According to r2SCAN-D4//ωB97X-D3(BJ), the removal of OH from gaseous C2F5CH2OH to leave CF3CF2CH2 (parent molecule: 2,2,3,3,3-pentafluoro-1-propanol) (remark: not checked against measurements) has a dissociation energy at 0 K of 3.70 eV. According to ωB97M-V//ωB97X-D3(BJ), the gas-phase dissociation AlH(NEt2) → AlH + NEt2 (remark: not checked against measurements) has a dissociation energy at 0 K of 2.24 eV. According to CCSD(T)//ωB97X-D3(BJ), the gas-phase dissociation CHF2OCH3 → CHF2OCH2 + H (parent molecule: difluoromethyl methyl ether) (remark: not checked against measurements) has a dissociation energy at 0 K of 4.25 eV. At the B2GP-PLYP-D3(BJ)//ωB97X-D3(BJ) level, H atom loss from gaseous HfH3(SH) to form HfH2(SH) (remark: not checked against measurements) shows a dissociation energy at 0 K of 3.28 eV. According to B2GP-PLYP-D3(BJ)//ωB97X-D3(BJ), Cl atom loss from gaseous ZrCl2(OH)2 to form ZrCl(OH)2 (remark: not checked against measurements) has a dissociation energy at 0 K of 5.08 eV. According to r2SCAN-D4//ωB97X-D3(BJ), H atom loss from gaseous SiH(OH) to form Si(OH) (remark: not checked against measurements) has a dissociation energy at 0 K of 3.01 eV. At the B2GP-PLYP-D3(BJ)//ωB97X-D3(BJ) level, the gas-phase dissociation Ta(NtBu)H → TaH + NtBu (remark: not checked against measurements; a ground state's spin is unsure; lacks the spin-orbit correction) shows a dissociation energy at 0 K of 6.47 eV. At the ωB97M-V//ωB97X-D3(BJ) level, the removal of NO from gaseous Rh(CO)3(NO) to leave Rh(CO)3 (remark: not checked against measurements; far from the other functionals) shows a dissociation energy at 0 K of 1.13 eV. According to CCSD(T)//ωB97X-D3(BJ), the gas-phase fragmentation of Sb(CF3) into atomic antimony and CF3 (remark: not checked against measurements) has a dissociation energy at 0 K of 1.97 eV. At the PBE0-D3(BJ)//ωB97X-D3(BJ) level, H atom loss from gaseous ZrH2 to form ZrH (remark: not checked against measurements; a ground state's spin is unsure) shows a dissociation energy at 0 K of 2.86 eV. According to PBE0-D3(BJ)//ωB97X-D3(BJ), the gas-phase dissociation HfF4(NMe3) → HfF4 + NMe3 (remark: not checked against measurements) has a dissociation energy at 0 K of 1.14 eV. At the r2SCAN-D4//ωB97X-D3(BJ) level, the gas-phase dissociation SiCpF → SiF + Cp (remark: not checked against measurements) shows a dissociation energy at 0 K of 3.20 eV.